Simulation summary

Compound & System & Theory & Remark & Core-level N 1s binding energy (from the vacuum level of the adsorbate-free surface, calibrated to one measured line) [eV] & Core-level N 1s binding-energy shift (relative to the substrate's own line) [eV] & Initial-state part of the N 1s shift (relative to the substrate's own line) [eV] & Final-state (screening) part of the N 1s shift (relative to the substrate's own line) [eV] \\
\hline
β-Si3N4(0001) slab terminated by 6.0 NH2 and 6.0 NH per square nanometer of surface & N atom (in C2H10N3Si; bonded to 2 C and Si) of the adsorbed product of the step N-SiH(NMe2)2* + N2H4 → N-SiH(NMe2)(NHNH2)* + HNMe2 (earlier: SiH(NMe2)3 binds at N-H and loses NMe2 as HNMe2), coverage = 0.67/nm2 & r2SCAN ΔSCF on r2SCAN+rVV10 geometries & its lab check passed, but had no case like this; the product may have lower forms & 402.76 & 2.34 & 1.50 & 0.84 \\